Within ωB97M-V//ωB97X-D3(BJ), the gas-phase ion-pair formation e⁻ + SnHCl3 → SnCl3⁺ + H⁻ + e⁻ (remark: not checked against measurements) is found to have a thermochemical threshold at 0 K of 10.85 eV.

Within rev-vdW-DF2//r2SCAN+rVV10, the reaction Al(NMe2)* + F* + HNMe2(g) → Al(NMe2)2* + HF(g) at the added Al atom (originally bonded to 5 F) on α-AlF₃(011̄2) with one extra AlF₃ formula unit (1.92 nm² cell) (remark: not checked against measurements) is found to have an energy of reaction for ligand uptake of 0.80 eV.